First-principles data

According to r²SCAN + dilute-defect thermodynamics, interstitial Al in NiAl (space group Pm-3m) (remark: not checked against measurements; a host atom left its site as it relaxed; may not be converged with the cell's size; may depend on the cell's size) has a low-T effective defect formation energy, E_f^eff, for the on-stoichiometry crystal of 5.87 eV.